First-principles data

compound; system; functional; remark; result
otherwise clean Ge(001)-2×1 in which the first atom's dimer partner is one Sn atom; reaction H* + H* → H2(g) (recombinative desorption) at neighbouring atoms of two dimers in one row (Ge-H and Ge-H), 2.56 nm² supercell; RPBE//r²SCAN+rVV10; r2SCAN+rVV10 missed its lab check on barriers; "activation energy 1.34 eV; backward barrier from the adsorbed products 0.80 eV"
hydroxylated (0001) surface of α-Al2O3 with a bridging OH density of 15.3 nm⁻²; reaction O-H* + Hf(OtBu)4 → O-Hf(OtBu)3* + tBuOH (first ligand exchange), 1.37 nm² supercell; ωB97M-V//r²SCAN+rVV10; "r2SCAN+rVV10 missed its lab check on barriers; crowded by its periodic images"; "E_a from the adsorbed state 0.50 eV; transition-state energy relative to the separated reactants -1.53 eV; backward barrier from the adsorbed products 0.67 eV"